r2SCAN gives C14 ZrAl$_2$ [P6$_3$/mmc, #194] a square root of the per-axis mean-square displacement (MSD) of Zr at 298 K of 0.060 angstrom and a square root of the per-axis mean-square displacement (MSD) of Al at 298 K of 0.073 angstrom.
r2SCAN+rVV10 gives ZnIn2Se2S2 [P1] (at 300 K) a phonon thermal conductivity (κ$_{ph}$) of 6.0 W/m-K, an isotopically pure κ$_{ph}$ of 6.1 W/m-K, a κ$_{lat}$ (grain size 100 nm) of 3.1 W/m-K, a lattice thermal diffusivity α$_L$ of 3.9 mm²/s, a C$_V$ of 1.53 MJ/(m³ K) and a heat-capacity-weighted anharmonic linewidth-to-frequency ratio in percent of 1.3.
r2SCAN gives Ca₂LaRuO₆ [No. 7] an E above hull of 0.0 meV atom⁻¹, an E$_{coh}$ per atom of 5.86 eV atom⁻¹ and a calculated density of 5.22 g/cm^3.
r2SCAN predicts that CaAsP [Pm, #6] (at 600 K) has a phonon frequency at 50% of cumulative κ$_{lat}$ (grain size 100 nm) of 75 cm-1 and a phonon frequency at 90% of cumulative κ$_{lat}$ (grain size 100 nm) of 166 cm-1.
r2SCAN predicts that huntite CaMg$_3$(CO$_3$)$_4$ (remark: signs depend on the cell's orientation) has a r$_{11}$^ion of -0.72 pm/V and a r$_{41}$^ion of 0.77 pm/V.
r2SCAN+rVV10 gives AgMnP$_2$S$_6$ [C2, #5] (remark: has imaginary modes; may be too low, without LO-TO splitting) an upper limit of the phonon spectrum of 583 cm-1.
r2SCAN gives TbCuS2 [P21/c] (at 300 K) a phonon thermal conductivity (κ$_{ph}$) of 2.0 W/m-K, an isotopically pure κ$_{ph}$ of 2.0 W/m-K, a κ$_{lat}$ (grain size 100 nm) of 1.4 W/m-K, a lattice thermal diffusivity α$_L$ of 0.99 mm²/s, a C$_V$ of 2.06 MJ/(m³ K) and a heat-capacity-weighted anharmonic linewidth-to-frequency ratio in percent of 4.2.
r2SCAN predicts that LiCuO [I4/mmm, #139] has an electron Fröhlich parameter α$_e$ of 0.627, a stabilisation energy of the electron polaron of 43 meV, an electron polaron mass of 0.68 m_e, a Fröhlich coupling constant α for holes of 1.38, a hole polaron binding energy of 95 meV and a h⁺ polaron eff. mass of 3.8 m_e.
r2SCAN predicts that SmPO4 [P6422] has a max. EO coefficient r$_{ij}$ of 0.07 pm/V, a largest EO figure of merit n³r of 0.33 pm/V and a maximum n³r/ε with ε along the applied field of 0.05 pm/V.
r2SCAN predicts that L21 Co$_2$HfAl has a square root of the per-axis mean-square displacement (MSD) of Co at 298 K of 0.064 angstrom, a square root of the per-axis mean-square displacement (MSD) of Hf at 298 K of 0.055 angstrom and a square root of the per-axis mean-square displacement (MSD) of Al at 298 K of 0.067 angstrom.
r2SCAN + spin-orbit coupling gives p-type transport in Ga$_2$Se$_3$ [I4$_1$md, #109] a 300 K Seebeck coefficient when doped to 1e+18 carriers per cubic centimeter of 456 μV K⁻¹, a 300 K Seebeck coefficient when doped to 1e+19 carriers per cubic centimeter of 267 μV K⁻¹, a 300 K Seebeck coefficient when doped to 1e+20 carriers per cubic centimeter of 130 μV K⁻¹ and a 300 K Seebeck coefficient when doped to 1e+21 carriers per cubic centimeter of 56 μV K⁻¹.
r2SCAN+rVV10 gives Ca$_2$Ga$_2$O$_2$Se$_3$ [P$\bar{3}$m1, #164] (at 600 K) a phonon frequency at 50% of cumulative κ$_{lat}$ (grain size 100 nm) of 69 cm-1 and a phonon frequency at 90% of cumulative κ$_{lat}$ (grain size 100 nm) of 148 cm-1.
r2SCAN+rVV10 and r2SCAN gives BiSe$_2$ [C2/m, #12] an electron Fröhlich parameter α$_e$ of 0.637, a stabilisation energy of the electron polaron of 11 meV, an electron polaron mass of 0.19 m_e and a mean longitudinal optical phonon energy of 17 meV.
r2SCAN + spin-orbit coupling predicts that p-type transport in Mg$_3$(AsO$_4$)$_2$ [P2$_1$/c, #14] (remark: The holes are so heavy that they may hop rather than move in bands, which the calculation assumes) has a 300 K Seebeck coefficient when doped to 1e+18 carriers per cubic centimeter of 833 μV K⁻¹, a 300 K Seebeck coefficient when doped to 1e+19 carriers per cubic centimeter of 635 μV K⁻¹, a 300 K Seebeck coefficient when doped to 1e+20 carriers per cubic centimeter of 436 μV K⁻¹ and a 300 K Seebeck coefficient when doped to 1e+21 carriers per cubic centimeter of 237 μV K⁻¹.
r2SCAN+rVV10 gives layered monoclinic GeS$_2$ (at 300 K) a phonon thermal conductivity (κ$_{ph}$) of 1.3 W/m-K, an isotopically pure κ$_{ph}$ of 1.3 W/m-K, a κ$_{lat}$ (grain size 100 nm) of 1.0 W/m-K, a lattice thermal diffusivity α$_L$ of 0.91 mm²/s, a C$_V$ of 1.40 MJ/(m³ K) and a heat-capacity-weighted anharmonic linewidth-to-frequency ratio in percent of 1.3.
r2SCAN and HSE06 gives In$_2$IrO$_6$ [Pnnm, #58] a static dielectric constant ε$_0$ of 21.3.
r2SCAN predicts that CeNF [P4/nmm, #129] (at 600 K) has a median group velocity of heat-carrying phonons along the direction of highest thermal conductivity of 2.6 km s⁻¹ and a median τ of heat-carrying phonons along the κ$_{max}$ direction of 1.0 ps.
r2SCAN gives LiAlGe [F$\bar{4}$3m, #216] a maximum thickness-shear-mode (TSM) coupling coefficient k² of 2.8 %, a maximum effective transverse piezoelectric stress constant of a clamped thin film of 0.52 C/m2 and a largest energy harvesting figure of merit e$_{31}$,f²/ε of 1.8 GPa.
r2SCAN+U predicts that 2H-CuCrO$_2$ (at 600 K) has a 50% quantile of the κ$_L$-weighted phonon frequency distribution of 111 cm-1 and a 90% quantile of the κ$_L$-weighted phonon frequency distribution of 264 cm-1.
r2SCAN predicts that LaBiO$_2$Se [P2$_1$/m, #11] has an upper limit of the phonon spectrum of 513 cm-1, a highest Γ-point LO phonon wavenumber of 510 cm-1, a phonon band center of 210 cm-1, a Debye temperature from the mean lattice vibrational frequency of 402 K, a max. phononic bandgap width of 46 cm-1 and a vibrational energy at 0 K of 39.0 meV atom⁻¹.
r2SCAN gives InGeO3 [P-31m] an average phonon frequency of the In atoms of 174 cm-1, an average phonon frequency of the Ge atoms of 272 cm-1 and an average phonon frequency of the O atoms of 448 cm-1.
r2SCAN predicts that ScGe$_2$TaO$_8$ [I$\bar{4}$m2, #119] has a maximum thickness-shear-mode (TSM) coupling coefficient k² of 2.7 %, a maximum effective transverse piezoelectric stress constant of a clamped thin film of 0.78 C/m2 and a largest energy harvesting figure of merit e$_{31}$,f²/ε of 4.1 GPa.
r2SCAN and HSE06 gives Cu2(AsO4)Cl [P21/m] a wavenumber of the most intense infrared band of 749 cm-1, an intensity of the strongest IR band of 816 km/mol, an infrared intensity sum of 4196 km/mol and a highest infrared-active longitudinal optical mode frequency of 989 cm-1.
HSE06 + spin-orbit coupling gives n-type carriers in Zr(AsO$_4$)F [C2/m, #12] a 300 K Seebeck coefficient when doped to 1e+18 carriers per cubic centimeter of -680 μV K⁻¹, a 300 K Seebeck coefficient when doped to 1e+19 carriers per cubic centimeter of -484 μV K⁻¹, a 300 K Seebeck coefficient when doped to 1e+20 carriers per cubic centimeter of -301 μV K⁻¹ and a 300 K Seebeck coefficient when doped to 1e+21 carriers per cubic centimeter of -141 μV K⁻¹.